Simulation summary

| formula | case | theory | remark | result |
|---|---|---|---|---|
| reaction Si2H6* → 2 SiH3* on Ir(111) precovered with 2.5 Me-amd per nm² | 1.61 nm² cell, Me-amd: N,N'-dimethylacetamidinate | RPBE//rev-vdW-DF2 | not checked against measurements; it may split as it lands; a bond is so stretched that an adsorbate may be little more than its pieces | energy of reaction with all species adsorbed separately -3.05 eV |
| reaction of adsorbed cyclo[C(CHC)CH(O)CHCHCH] with adsorbed O to adsorbed cyclo[C(CHC)CH(O)CHCCH] and OH on Rh(100) | - | r2SCAN+rVV10//rev-vdW-DF2 | not checked against measurements | energy of reaction with all species adsorbed separately 0.51 eV |
| reaction Al(CH3CH(CH2)CH3)(Me-amd)* → Al(Me-amd)* + CH3CH(CH2)CH3* on Al-terminated Ni2Al3(10-11) | Me-amd: N,N'-dimethylacetamidinate | rev-vdW-DF2 | this method puts whole depositions too far uphill | energy of reaction with all species adsorbed separately 0.22 eV |
| conversion of adsorbed Hf(NH₃)F₂ to adsorbed Hf(NH₂)(HF)F on the Hf/N-terminated HfN(100) surface | - | optB88-vdW//rev-vdW-DF2 | this method puts whole depositions too far uphill | energy of reaction with all species adsorbed separately 1.45 eV |
| SiCl₂CH₃* → CH₃* + SiCl₂* on Co/Si-terminated CoSi₂(110) | - | optB88-vdW//rev-vdW-DF2 | not checked against measurements | energy of reaction with all species adsorbed separately 0.30 eV |
| reaction SiH₂N(CH₃)₂* → N(CH₃)₂* + SiH₂* on Mo/Si-terminated tetragonal MoSi₂(110) | - | r2SCAN+rVV10//rev-vdW-DF2 | not checked against measurements | energy of reaction with all species adsorbed separately 0.00 eV |
| Al(CH₃)Cl₂_ads → Al(CH₃)Cl_ads + Cl_ads on aluminum-terminated NiAl(100) | - | RPBE//rev-vdW-DF2 | this method puts whole depositions too far uphill | energy of reaction with all species adsorbed separately -0.02 eV |
| CNH₂* → NH₂* + C* on Al/Ru-terminated RuAl(110) | - | r2SCAN+rVV10//rev-vdW-DF2 | not checked against measurements; the slab's lower magnetic state isn't used | energy of reaction with all species adsorbed separately -0.08 eV |
| Pt(111) with 3.7 F per nm² on its terrace | etch step *PtF5 + *F → PtF6(g) (the Pt is an adatom, and takes F from the terrace), 1.07 nm² cell | rev-vdW-DF2//r2SCAN+rVV10 | not checked against measurements | reaction energy to the adsorbed product in its lowest form found 0.03 eV |